Simulation summary

## BaS3 (P-42_1m), Br(S) center, Wyckoff 4e, x = 0.18, y = 0.68, z = 0.48
hybrid DFT (HSE06) results
transition level above valence band (+1/0): 0.55 eV
transition level below conduction band (+1/0): 1.92 eV
transition level above valence band (0/-1): 1.21 eV
transition level below conduction band (0/-1): 1.26 eV

## 4H-SiC, (C(i)–O(i)) defect complex
hybrid DFT (HSE06) results
transition level above valence band (+2/+1): 1.14 eV
transition level below conduction band (+2/+1): 2.00 eV
transition level above valence band (+1/0): 1.99 eV
transition level below conduction band (+1/0): 1.15 eV
transition level above valence band (0/-1): 2.75 eV
transition level below conduction band (0/-1): 0.39 eV